DFT results

formula & case & theory & remark & result \\
\hline
α-cristobalite SiO2(101) with 4.9 single silanols per nm² & reaction O-GaMe2* → O-Ga(CH2)* + CH4 (hydrogen transfer between ligands; following O-H* + GaMe3 → O-GaMe2* + CH4; the grafted Ga is bonded to one O and one OH of the surface), 1.63 nm² cell & transition-state theory on RPBE//r2SCAN+rVV10 & not checked against measurements; a lower path may exist & log10 of the rate coefficient for crossing the barrier, in s⁻¹, at 100 °C -32.5; log10 of the rate coefficient for crossing the barrier, in s⁻¹, at 200 °C -22.8; log10 of the rate coefficient for crossing the barrier, in s⁻¹, at 300 °C -16.5; log10 of the rate coefficient for crossing the barrier, in s⁻¹, at 400 °C -12.0 \\
Si$_{0.5}$Ge$_{0.5}$(100) surface with OH on the Si atom and H on the Ge atom of every dimer, on alternating sides of the dimer row & etch step (*Ge)(*GeH)(*Si)Si(OH) + H2O(g) + H2O(g) → (*GeH)(*Si)Si(OH)2 + *GeH + H2O(g) (H2O breaking the Si-Ge back bond, with a second H2O as the proton's relay), initial d(Si–O) = 1.66 Å, d(Si–Si) = 2.36 Å, d(Si–Ge) = 2.39 and 2.47 Å at the reacting Si, 2.39 Å bond cleaved, 1.22 nm² supercell & transition-state theory on RPBE//r2SCAN+rVV10 & r2SCAN+rVV10 missed its lab check on barriers; a higher saddle may lie on the way; a lower path may exist; one random arrangement of the alloy & log₁₀ of the surface reaction rate constant k (s⁻¹) from the adsorbed state at 25 °C -20.5; log₁₀ of the surface reaction rate constant k (s⁻¹) from the adsorbed state at 250 °C -7.0; log₁₀ of the surface reaction rate constant k (s⁻¹) from the adsorbed state at 600 °C 0.1 \\